HSE06 predicts that the barium-fluorine pair (Ba(Hf)–Fᵢ) in m-hafnium(IV) oxide (charge 0, spin 1/2, about C1 symmetry, nucleus: Hf with 7 O at 2.05 to 2.19 Å, 2.08 Å from the atom with the most spin) (remark: a lower, rearranged state exists; the isotropic part lacks core polarization) has a principal component of A(¹⁷⁷Hf) with the smallest absolute value of -23.8 MHz, a hafnium-177 hyperfine interaction tensor eigenvalue with the middle absolute value of -25.2 MHz and a ¹⁷⁷Hf A-tensor eigenvalue of largest magnitude of -26.2 MHz.